Simulation summary

PET-OMat-S (machine-learned potential) run on Ta2Au (Fmmm) finished: softest optical mode frequency at q = 0 (negative if unstable) = 56.06 cm^-1
WC run on CaSrSeTe (R3m) finished: softest optical mode frequency at q = 0 (negative if unstable) = 100.6 cm^-1
SevenNet-0 (machine-learned potential) run on Zr3Si4C7 (R3m) finished: softest optical mode frequency at q = 0 (negative if unstable) = 40.54 cm^-1
PET-MAD-S 1.6 (machine-learned potential) run on Bi2O2S (Pnnm), -0.5% uniaxial strain along [001] finished: softest optical mode frequency at q = 0 (negative if unstable) = 16.17 cm^-1
PBEsol run on cadmium mercury zinc telluride CdHgZnTe3 (Cm) finished: softest optical mode frequency at q = 0 (negative if unstable) = 28.00 cm^-1, average lattice thermal conductivity at 300 K = 2.097 W/mK, direction-averaged lattice contribution to the thermal conductivity at 300 K with every element isotopically pure = 2.110 W/mK
r2SCAN run on Ge4S2SeTe (Cm), at 2 GPa finished: softest optical mode frequency at q = 0 (negative if unstable) = 58.40 cm^-1
MACE-MPA-0 (machine-learned potential) run on palladium telluride Pd2Te (P63/mmc) finished: softest optical mode frequency at q = 0 (negative if unstable) = 73.02 cm^-1
r2SCAN run on rubidium iridium telluride RbIrTe2 (P63/mmc) finished: softest optical mode frequency at q = 0 (negative if unstable) = 24.47 cm^-1, average high-frequency dielectric constant = 10.66, orientationally averaged refractive index in the long-wavelength limit = 3.265
PET-MAD-S 1.6 (machine-learned potential) run on V-Mo compound V2Mo (P-3m1) finished: softest optical mode frequency at q = 0 (negative if unstable) = 193.7 cm^-1
LC-ωPBE run on Ga4PAs2Sb (I-4), -2% uniaxial strain along [110] finished: softest optical mode frequency at q = 0 (negative if unstable) = 89.56 cm^-1
LDA run on LiLuNiSn (F-43m), +1% biaxial strain in the (001) plane finished: softest optical mode frequency at q = 0 (negative if unstable) = 147.6 cm^-1
PBEsol run on CdZnS2 (R3m), -0.8% uniaxial strain along [0001] finished: softest optical mode frequency at q = 0 (negative if unstable) = 51.42 cm^-1